silicon [Fd-3m], interstitial K at the perfect screw dislocation, Burgers vector 1/2⟨110⟩, line along ⟨110⟩, core structure: glide set, reconstructed with a double period, one defect per 15.4 Å of line by HSE06 on r²SCAN geometries (remark: the same calculation in r2SCAN missed its lab check; the core shifts or is rebuilt, so it depends on the defects' spacing) → defect–dislocation interaction energy at defect charge q = +1, with attraction counted as positive 5.01 eV